Simulation summary

As$_2$La$_2$O$_2$PdZn (space group P-4m2), +2.4% biaxial strain parallel to (110) / DFT (PBEsol) / DOS within ~0.2 eV of E$_F$: 0.455 states/eV per atom / strain energy: 8.357 meV/atom / mean in-plane stress (negative in compression): 3.026 GPa
CdLiNaO$_2$ (space group P3m1) / HSE06 hybrid DFT / computed band gap E$_g$: 2.27 eV